Simulation summary

| compound | space group | theory | calculated direct band gap [eV] |
|---|---|---|---|
| Ag$_3$TeSe$_3$Cl | R3m | r²SCAN+rVV10 | 1.38 |